{"formula": "PbGe₅", "sg": "C2/m", "case": "under uniaxial strain of +3% in the [100] direction, other dimensions fixed", "xc": "LAK", "theoretical band gap E_g [eV]": 0.00}